Sr$_2$Ru$_2$NiIrAs$_4$ (No. 21), -3.6% biaxial strain in the (010) plane, other dimensions held by rev-vdW-DF2 -> computed bandgap energy 0.0 eV
NbPt (No. 38), +1% uniaxial strain along [001] by DFT-PBEsol -> computed bandgap energy 0.0 eV [expt.: unstrained NbPt (phase not stated): band gap = 0 eV (a metal, no gap)]
In$_7$PAs$_6$ (No. 160), +2% uniaxial strain along [11-20], other dimensions held by hybrid DFT (HSE06) -> computed bandgap energy 0.3 eV
K$_2$CdSnBi$_2$ (No. 156), on the lattice of K2PbSnBi2 by HISS -> computed bandgap energy 0.0 eV
CsNaMg$_2$Sb$_2$ (No. 99) by hybrid DFT (HSE06) -> computed bandgap energy 1.4 eV
Ruddlesden-Popper barium orthostannate (No. 139), +2% uniaxial strain along [110], other dimensions held by r2SCANh+SOC -> computed bandgap energy 4.1 eV
ZrVS$_4$ (No. 10) by DFT (LDA) -> computed bandgap energy 0.0 eV
Sn$_2$Ge$_3$SiN$_8$ (No. 160), -1.5% uniaxial strain along [0001] by hybrid DFT (HSE06) -> computed bandgap energy 2.9 eV
LaPdZnGe$_2$ (No. 119), +1% biaxial strain in the (110) plane by MS2 -> computed bandgap energy 0.0 eV
B2 TiCo (No. 221), +2.25% shear strain between [001] and [110] by PBEsol+DMFT -> computed bandgap energy 0.0 eV [expt.: unstrained TiCo (Pm-3m): band gap = 0 eV (a metal, no gap)]
PdGe2TeS4Se (P1), on the lattice of PdPt2TeS4Se by HSE06+D3(BJ) -> computed bandgap energy 0.0 eV
NaBaSb (No. 129), on the lattice of NaBaAs by B3PW91 -> computed bandgap energy 1.1 eV
Au$_2$AgZn (No. 123), at 6 GPa by hybrid DFT (HSE06) -> computed bandgap energy 0.0 eV
PtAg$_5$ (No. 189) by HSE12s -> computed bandgap energy 0.0 eV
Cu3Au-type VIr$_3$ by LDA (VWN) -> computed bandgap energy 0.0 eV
Ir$_2$PdAl$_3$ (No. 123) by HSE12+SOC -> computed bandgap energy 0.0 eV
TiNbWAl (No. 99), at 7.5 GPa by HISS+SOC -> computed bandgap energy 0.0 eV
Mg$_2$AuGaS$_4$ (No. 121) by PBE0 -> computed bandgap energy 3.2 eV
CsRbK$_2$BeAs$_2$ (No. 160) by hybrid DFT (HSE06) -> computed bandgap energy 1.3 eV
Ag1 O3 Se1 (No. 11), constrained to the AgTeO<sub>3</sub> lattice by mBEEF -> computed bandgap energy 0.9 eV
MgHg$_2$Te$_3$ (No. 36) by DFT (LDA) -> computed bandgap energy 0.3 eV
Rb$_2$PdH$_2$ (No. 139) by rev-vdW-DF2 -> computed bandgap energy 1.1 eV
Ba$_2$NCl (No. 166) by DFT (LDA) -> computed bandgap energy 0.8 eV
Hg$_2$PI$_2$ (No. 2) by DFT (LDA) -> computed bandgap energy 1.2 eV